Simulation summary

Task: estimate the LDA result for monoclinic ordered Sn0.25Ge1.75Te (Cm) (remark: doubtful: it includes the strain energy of another functional's geometry).
Answer: alloy formation enthalpy from the Cmcm parent compounds Sn2Te and Ge2Te 18.58 meV/atom